Calculated properties

1. intermetallic CoNi2Be3 (space group P63/mmc): DFT-r2SCAN largest atomic moment 1.33 μB, magnetisation 0.00 T, size of the spin polarisation at Fermi level 0.00 %, lead of parallel spins over the best other order -49.6 meV per magnetic atom